Calculated properties

cubic InZr$_7$ (Fm$\bar{3}$m), neutral indium-site vacancy, 32-atom supercell / hybrid DFT (HSE06) / average DOS within approximately ±0.4 eV of the Fermi level: 1.150 states/eV per atom
orthorhombic Sn$_8$Si$_4$Ge$_{11}$N (Amm2) / BEEF-vdW / average DOS within approximately ±0.4 eV of the Fermi level: 0.216 states/eV per atom
HfNbTi₂O₈ (No. 71), neutral Hf_Ti center, supercell of 36 atoms / DFT (r2SCAN) / average DOS within approximately ±0.4 eV of the Fermi level: 0.280 states/eV per atom / spin polarisation near the Fermi level: 64.66 % / total spin moment per cell: 2.991 μB / maximum local spin moment: 0.380 μB
monoclinic Y$_6$Sb$_5$Se (C2/m) / DFT (r2SCAN) / average DOS within approximately ±0.4 eV of the Fermi level: 0.194 states/eV per atom
triclinic Nb$_5$S$_2$ (P$\bar{1}$) / WC / average DOS within approximately ±0.4 eV of the Fermi level: 0.728 states/eV per atom
tetragonal Al$_4$Ni$_2$CoTi (P4/mmm), niobium atom occupying a titanium lattice site, substituted fraction x = 1/4 / hybrid DFT (HSE06) / average DOS within approximately ±0.4 eV of the Fermi level: 0.326 states/eV per atom
triclinic Al$_3$Au$_8$La$_3$ (P$\bar{1}$), neutral gold-site vacancy (site 3 of 4), 28-atom supercell / DFT (r2SCAN) / average DOS within approximately ±0.4 eV of the Fermi level: 0.522 states/eV per atom
cubic Sn$_2$Cu (Fm$\bar{3}$m) / DFT (PBEsol) (remark: doubtful) / average DOS within approximately ±0.4 eV of the Fermi level: 0.509 states/eV per atom